First-principles data

compound  case  theory  Bader partial charge of tantalum [e]  site-projected moment of Ta (Hirshfeld scheme) [μ_B]  total magnetisation [μ_B]  shortest Ta–N distance d_min [angstrom]
one Ta atom on free-standing monolayer h-BN with a single B vacancy, at 6% biaxial tension  at its adsorption site  r2SCAN+rVV10  1.62  0.00  0  1.91